First-principles data

When a neutral In vacancy (6-fold site) in Ba2In2O5 (Ima2) (36-atom cell) is calculated with DFT (PBEsol) (remark: doubtful: the moment doesn't fit the electron count, so bands are partly filled on this k-mesh), the total magnetic moment per cell is 2.667 μB and the maximum site-projected spin moment is 0.329 μB.

When a neutral vacant Li site (VLi) (site 1 of 2) in Li<sub>2</sub>TaNbO<sub>6</sub> (R3) (40-atom supercell) is calculated with mBJ, the total magnetic moment per cell is 1 μB and the maximum site-projected spin moment is 0.188 μB.

We ran DFT-LDA on a neutral Ge vacancy in zinc-blende SiGe (F-43m) (54-atom cell) (remark: doubtful) and found that its total magnetic moment per cell is 0.249 μB and its maximum site-projected spin moment is 0.041 μB.

When a neutral Ga interstitial (Ga<sub>i</sub>) in GaAlN<sub>2</sub> (P3m1) (36-atom supercell) is calculated with DFT (PBE) (remark: doubtful), the total magnetic moment per cell is 0.482 μB and the maximum site-projected spin moment is 0.089 μB.

We ran optB88-vdW on Sb on the W site (SbW) (next to 3 S and 3 Te) in WMoS<sub>3</sub>Te (P3m1) (site fraction 1/6) (remark: doubtful) and found that its total magnetic moment per cell is 0.000 μB and its maximum site-projected spin moment is 0.000 μB.

We ran DFT (PBE) on Se on the Br site (SeBr) in a sheet of LiO<sub>4</sub>Br (site fraction 1/4) and found that its total magnetic moment per cell is 1 μB and its maximum site-projected spin moment is 0.137 μB.

We ran DFT-LDA on F substituting for O (site 2 of 2) in GaAlO3 (R32) (16.7% F) (remark: doubtful) and found that its total magnetic moment per cell is 0.044 μB and its maximum site-projected spin moment is 0.016 μB.

When a neutral S-on-Ga antisite (SGa) in a sheet of GaS (36-atom supercell) is calculated with DFT (PBE) (remark: doubtful), the total magnetic moment per cell is 1 μB.